Computed values

- Sc3AsTe3 (P2_1/m): r2SCAN+SOC (remark: doubtful: it includes the strain energy of another functional's geometry) formation energy -1.45 eV per atom
- CaMgLa4Zn6 (I4/mmm): DFT-LDA formation energy -0.23 eV per atom
- Rh5ZrSc4 (P4/mmm): DFT (PBEsol) formation energy -0.95 eV per atom
- CrCoS2Br2 (P2_1/m): r2SCAN+rVV10 formation energy -0.89 eV per atom
- Cu2LuO4 (I4_1/a): SevenNet-l3i5 (machine-learned potential) formation energy -1.70 eV per atom
- Ag2SrSiTe3Se (P1): PET-OMat-S (machine-learned potential) formation energy -0.54 eV per atom
- Hf3Rh2PdGaAl2 (Amm2): DFT-LDA (remark: doubtful: it includes the strain energy of another functional's geometry) formation energy -0.84 eV per atom
- In8Ir3Co (P422): DFT (PBEsol) formation energy -0.12 eV per atom
- ZnRh5Mo4 (P4/mmm): WC (remark: doubtful: it includes the strain energy of another functional's geometry) formation energy -0.26 eV per atom
- Hg2Cd3ZnS6 (P1): DFT (PBEsol) formation energy -0.52 eV per atom
- ordered AlAs0.5Sb0.5 (Amm2): hybrid DFT (HSE06) (remark: doubtful: it includes the strain energy of another functional's geometry) formation energy -0.04 eV per atom
- Au4RhY5 (P4/mmm): DFT-LDA (remark: doubtful: it includes the strain energy of another functional's geometry) formation energy -0.87 eV per atom
- MoWSnS6 (Cm), isolated sheet, layer count 1: rVV10 formation energy -0.50 eV per atom
- ordered Ta0.5Nb0.5CoP (Pmn2_1): DFT (r2SCAN) formation energy -0.84 eV per atom
- ordered FrBr0.8I0.2 (Immm): DFT (PBEsol) formation energy -1.77 eV per atom
- GaAg2Ca (Pnma): MS-B86bl (remark: doubtful: it includes the strain energy of another functional's geometry) formation energy -0.35 eV per atom